Computed values

Formula; Space group; Method; avg. NN distance at the La site (6 neighbors) [angstrom]
LaScTa₂O₈; P2, No. 3; GGA-PBEsol; 2.381
LaTaCl₈; P2, No. 3; PBE+D3(BJ); 2.836
Ba₂LaTaO₆; C2/m, No. 12; GGA-PBEsol; 2.372